| compound | symmetry | theory | remark | result |
|---|---|---|---|---|
| CaIrIn2Al2 | Pmma, No. 51 | DFT (r2SCAN) | - | density of states at the Fermi energy 0.20 per eV per atom |
| CdP6N12H4 | Cmce, No. 64 | hybrid DFT (HSE06) | - | theoretical band gap 5.64 eV |
| Ca4SiP | P4/mmm, No. 123 | DFT (r2SCAN) | metallic, and in good metals electrons carry most of the heat | B/G 1.57; longitudinal speed of sound 6.14 km s⁻¹; shear wave velocity 3.61 km s⁻¹; mean sound velocity vm 4.00 km s⁻¹; TD 390 K; minimum lattice thermal conductivity 0.80 W/(m·K) |
| NaLaCdBr6 | P-31c, No. 163 | r2SCAN+rVV10 | - | formation energy -1.71 eV/atom |
| Ca2LaRu | Cmcm, No. 63 | r2SCAN+rVV10 | - | interband ε2 at 3 eV 9.4; interband ε2 at 5 eV 4.1 |
| GaHCl2 | C2/c, No. 15 | r2SCAN+rVV10 | - | average volume of gallium atoms by Bader partitioning 12.6 Å^3; average volume of hydrogen atoms by Bader partitioning 11.1 Å^3; average volume of chlorine atoms by Bader partitioning 31.6 Å^3 |
| La(SeO4)F | C2/m, No. 12 | DFT (r2SCAN) | - | energy spacing of the two uppermost valence bands 0.09 eV |
| Y2Cu3AgGa4 | P-4m2, No. 115 | DFT (r2SCAN) | - | optical dielectric constant (real part, 633 nm) -9.9; imaginary relative permittivity (2nk) at 633 nm 11 |
| Zr2CTe | R3m | DFT (r2SCAN) | - | plasma energy ħω_p 2.68 eV; vF,rms 5.25 ×10⁵ m/s; figure of merit ρ0λ 36.6 ×10⁻¹⁶ Ω m²; smallest principal plasma frequency 2.25 eV; maximum plasma energy ħω_p 2.87 eV; best-axis ρλ 31.8 ×10⁻¹⁶ Ω m² |
| LaSc4In5 | P4/mmm, No. 123 | DFT (r2SCAN) | - | shortest Sc–In bond length 3.08 angstrom; shortest La–In bond length 3.41 angstrom |
| MgInF6 | Fm-3m, No. 225 | DFT (r2SCAN) | - | unscreened Drude ħω_p 1.36 eV; position of the lowest plasmon resonance 1.39 eV; optical transparency window width ΔE above the plasmon 9.01 eV; opaque-surface solar absorptance α_sol 85 %; visible light transmittance of a 10 nm film 100 %; average interband ε₂ between 800 and 2500 nm 0.78 |
| CeAu2In | Fm-3m, No. 225 | DFT (r2SCAN) | - | shear modulus 17.1 GPa; E-modulus 48.2 GPa; Poisson ratio 0.41; volumetric mass density 11.9 g/cm^3; bulk modulus B 85.4 GPa; universal anisotropy index A^U 0.07 |